Calculated properties

Formula & Space group & System & Method & Energy in PBEsol above the lower structure in its try's report [meV per atom] \\
\hline
monoclinic Dy2O3 & C2/m & compare: structure & PBEsol against the same structure & 24 \\